First-principles data

With r2SCAN+rVV10, we obtain for Ta2PdSe2S4 (space group C2/m) a vibrational free energy (50 K) of 39 meV/atom, a vibrational free energy (100 K) of 36 meV/atom, a vibrational free energy (200 K) of 20 meV/atom, a vibrational free energy (298 K) of -6 meV/atom, a vibrational free energy (600 K) of -127 meV/atom and a vibrational free energy (1000 K) of -346 meV/atom.
Calculations on farringtonite-type Co3(PO4)2 (temperature: 300 K) with r2SCAN+U yield a frequency below which heat is carried in 100 nm grains (50%) of 72 cm-1 and a frequency below which heat is carried in 100 nm grains (90%) of 176 cm-1.
With r2SCAN meta-GGA, we obtain for Ca2ZrSi4O12 (space group P21/m) a strongest infrared line of 910 cm-1, a strongest infrared line's intensity of 2071 km/mol, a total infrared intensity of 16670 km/mol and a highest polar longitudinal frequency of 1199 cm-1.
With r2SCAN meta-GGA, we obtain for Na2CuF4 (space group P21/c) a highest phonon frequency of 540 cm-1, a highest longitudinal phonon frequency at gamma of 540 cm-1, a mean phonon frequency of 244 cm-1, a Debye temperature of the mean phonon frequency of 469 K, a widest phonon gap of 52 cm-1 and a zero point energy of 45.5 meV/atom.
Calculations on Cs2LiAsO4 (space group Cmc21) with r2SCAN meta-GGA yield a mean phonon frequency (Cs) of 66 cm-1, a mean phonon frequency (Li) of 407 cm-1, a mean phonon frequency (As) of 318 cm-1 and a mean phonon frequency (O) of 406 cm-1.
With r2SCAN+U, we obtain for CaNiPd3O8 (space group R-3m) an energy above hull of 1 meV/atom and a density of 5.20 g/cm³.
With r2SCAN+rVV10, we obtain for MgSiS3 (space group P21/m) (temperature: 300 K) a median speed (heat carriers along the worst direction) of 1.7 km/s and a median lifetime (heat carriers along the worst direction) of 23 ps.
With r2SCAN meta-GGA, we obtain for SrAlGeF (space group P4/nmm) a mean phonon frequency (Sr) of 123 cm-1, a mean phonon frequency (Al) of 259 cm-1, a mean phonon frequency (Ge) of 152 cm-1 and a mean phonon frequency (F) of 250 cm-1.